Sc4IrNiCu2 (R-3m), neutral Sc-on-Cu antisite, 32-atom cell, from the pure elements by r²SCAN -> formation energy 1.6 eV
rhombohedral PdBa2Ge (No. 160), (11-20) surface plane, 6.7 Å thick film by GGA-PBEsol -> work function 2.8 eV
Sr3Pd7Si2 (C2/m), neutral Pd vacancy (6-fold site), 36-atom cell by GGA-PBEsol -> mean outward relaxation of the nearest neighbours around the defect 0.020 Å, max. displacement of host atoms 0.034 Å
Ga2GeO5 (Cmcm), (010) surface, 9.8 Å film by r2SCAN+D3(BJ) (remark: doubtful: it includes the strain energy of another functional's geometry) -> surface energy per unit area 1.4 J/m²
rhombohedral HfSc2MgO6 (No. 146), Sc_Hf^{×}, 40-atom supercell by r²SCAN -> mean outward relaxation of the nearest neighbours around the defect 0.032 Å, max. displacement of host atoms 0.043 Å
triclinic Zn3Au2Cu16Pt3 (No. 1), intermediate pair configuration by HSE -> near-Fermi-level density of states (DOS, window half-width ≈ 0.4 eV) 0.258 states/eV per atom
trigonal MoTiTe4 (No. 164), I_Te (site 1 of 4), 1/24 substitution by HSE -> near-Fermi-level density of states (DOS, window half-width ≈ 0.4 eV) 0.202 states/eV per atom
V3PdCu (I4mm) by HSE -> near-Fermi-level density of states (DOS, window half-width ≈ 0.4 eV) 0.607 states/eV per atom
orthorhombic ordered In0.125Ga0.875Sb (No. 42) by HSE -> lattice constant a 8.756 Å, b-axis length 17.51 Å, unit cell dimension c 12.37 Å
orthorhombic HBiSe2O6 (No. 36), two-dimensional crystal, 1-layer slab by SevenNet-l3i5+D3(BJ) (machine-learned potential) -> energy of cleavage 0.2 J/m²
Na2NiPbO4 (P2/m), F substituting for O (next to 3 Na, 2 Ni and 1 Pb), 25% F by HSEsol -> calculated energy gap between occupied and unoccupied states 0.527 eV, M_tot per cell 1 Bohr magnetons, maximum local spin moment 0.343 Bohr magnetons
cubic metallic rhodium (No. 225), Mn_Rh, 1/27 substitution by BEEF-vdW (remark: doubtful: it includes the strain energy of another functional's geometry) -> ΔE_sub -0.7 eV
orthorhombic Zn3ScMg (No. 63), (001) surface plane, 8.7 Å thick film by HSE -> near-Fermi-level density of states (DOS, window half-width ≈ 0.2 eV) 0.554 states/eV per atom
Pt6Al7InSi (P1) by GGA-PBEsol -> formation energy per atom -0.9 eV per atom
rock-salt SrS (Fm-3m), neutral H interstitial, 32-atom cell, S-rich by PBEsol+D3 (remark: doubtful: it includes the strain energy of another functional's geometry) -> formation energy 1.6 eV
LiBaP (P-6m2), (11-20) surface, 13.1 Å film by GGA-PBEsol -> surface energy per unit area 0.8 J/m²
Sc2ZrCo3 (P4/mmm) by SevenNet-0 (machine-learned potential) -> mean atomic volume 16 Å³ per atom
orthorhombic Cu2PbCaAs2F2 (No. 74) by r2SCAN+SOC (remark: doubtful: it includes the strain energy of another functional's geometry) -> mixing enthalpy with respect to P4/nmm CaCuAsF and P4/nmm PbCuAsF -4.593 meV/atom
CsIBrF (I4/mmm) by LDA -> mixing enthalpy with respect to P4/mmm CsI2F and P4/mmm CsBr2F -9.659 meV/atom
tetragonal NbTaHfC3 (No. 99), W_Ta (site 2 of 2), 1/8 substitution by r2SCAN+D3(BJ)+SOC -> near-Fermi-level density of states (DOS, window half-width ≈ 0.4 eV) 0.285 states/eV per atom
tetragonal Ru3Ti2Zr (No. 123), (110) surface plane, 4.4 Å thick film by r²SCAN -> work function 4.3 eV
tetragonal SbH4I (No. 129) by vdW-DF3-opt2 -> hole conductivity effective mass (directional harmonic mean) 0.717 mₑ, highest Γ-point phonon frequency of the simulation cell 1883 cm⁻¹
triclinic potassium tribromide (No. 2), (001) surface plane, 14.0 Å thick film by N12-SX -> calculated energy gap 3.0 eV
In2Ga3As3Sb2 (Cm) by r²SCAN -> lattice constant a 14.16 Å, b-axis length 4.258 Å, unit cell dimension c 10.43 Å, volumetric mass density 5.509 g/cm3, mean nearest-neighbour (NN) spacing 2.542 Å, conventional unit cell angle β 119.5 °
Sc2RuIr, (110) film, about 9 Å thick, with Pt for the outermost Ir by GGA-PBEsol -> work function 4.2 eV
Mg3Se2Te (Cc) by PET-OMat-S (machine-learned potential) -> mean atomic volume 29 Å³ per atom
orthorhombic Al2CuIr (No. 67) by r2SCAN+SOC -> near-Fermi-level density of states (DOS, window half-width ≈ 0.4 eV) 0.082 states/eV per atom
monoclinic ordered CuAlS0.5Se1.5 (No. 5), Sb_Se (site 2 of 2), 1/18 substitution by GGA-PBEsol -> M_tot per cell 0.961 Bohr magnetons, maximum local spin moment 0.147 Bohr magnetons
hexagonal SnCdEu (No. 186), (10-10) surface plane, 8.5 Å thick film by GGA-PBEsol -> surface energy per unit area 1.1 J/m²
W2SSe3 (P3m1), neutral W vacancy (site 1 of 4), 48-atom cell by HSEsol (remark: doubtful: a hybrid seldom loses a moment, so this one has probably kept a false state from its start) -> calculated energy gap between occupied and unoccupied states 0.000 eV, M_tot per cell 0.000 Bohr magnetons, maximum local spin moment 0.179 Bohr magnetons
tetragonal Ga2BaGe2 (No. 139), (100) surface plane, 4.5 Å thick film by HSE12s -> calculated energy gap 0.0 eV
orthorhombic ordered InP0.2As0.8 (No. 44), (100) surface plane, 8.6 Å thick film by r²SCAN -> calculated energy gap 1.2 eV